Computed values

[r²SCAN] cadmium zinc oxide Cd2ZnO3 (Cc): mean distance from the Cd site to its 4 nearest neighbours = 2.196 Å
[r²SCAN] Cd2Ba4Sb3P (Cm): mean distance from the Cd site to its 4 nearest neighbours = 2.872 Å